Calculated properties

- Ge<sub>3</sub>Se<sub>4</sub>TeY<sub>8</sub> (R-3m), substitutional I on the Se site (I<sub>Se</sub>) (site 1 of 2), site fraction 1/8: r2SCAN+SOC (remark: doubtful: it includes the strain energy of another functional's geometry) substitution energy 2.85 eV
- tungsten molybdenum telluride (WMoTe<sub>4</sub>), substitutional Ta on the W site (Ta<sub>W</sub>) in a sheet, site fraction 1/6: PBEsol (remark: doubtful) substitution energy -0.66 eV
- intermetallic TiNiAl<sub>5</sub> (R3m), substitutional Hf on the Ti site (Hf<sub>Ti</sub>), site fraction 1/4: LDA (remark: doubtful: it includes the strain energy of another functional's geometry) substitution energy 0.22 eV
- barium lanthanum niobium oxide (Ba<sub>2</sub>LaNbO<sub>6</sub>) (C2/m), substitutional Ag on the Nb site (Ag<sub>Nb</sub>), site fraction 1/4: BLYP (remark: doubtful: it includes the strain energy of another functional's geometry) substitution energy 11.88 eV